Within r2SCAN, the (112) surface of W3Al8 (C2/m) is found to have a work function of 4.37 eV.
Within r2SCAN+rVV10, Tb₂OI₂ (101̄7) (R3̄m, No. 166) is found to have a work function of 2.72 eV.